grain boundary diffusion of Ga along the Σ5 (210)[001] symmetric tilt grain boundary in fcc Al by PBEsol (remark: the same calculation in r2SCAN missed its lab check) -> migration energy of the Ga–vacancy pair on Al sites along [001] 0.46 eV, migration energy of the Ga–vacancy pair on Al sites along [1-20] 0.49 eV, activation energy for migration of the Ga interstitial or interstitialcy along [001] 0.40 eV